Calculated properties

r2SCAN gives trigonal Ho₃N₂ [P3̄m1, #164] a r2SCAN λ⟨ω²⟩ with spin-orbit correction where applied of 274 meV² and an ω_log of 23.8 meV.
Eliashberg theory (on r2SCAN's linear response, with PBEsol's spin-orbit correction) predicts that tetragonal Hf₂SiAs₃ [P4̄m2, #115] has a r2SCAN λ⟨ω²⟩ with spin-orbit correction where applied of 161 meV² and an ω_log of 15.3 meV.
r2SCAN gives tetragonal KRhAs [P4/nmm, #129] a r2SCAN λ⟨ω²⟩ with spin-orbit correction where applied of 98 meV² and a logarithmic average phonon frequency ω_log in r2SCAN, including any spin-orbit correction of 13.9 meV.
r2SCAN gives tetragonal Ca₈Mg [I4/mmm, #139] a r2SCAN λ⟨ω²⟩ with spin-orbit correction where applied of 35 meV² and a logarithmic average phonon frequency ω_log in r2SCAN, including any spin-orbit correction of 12.0 meV.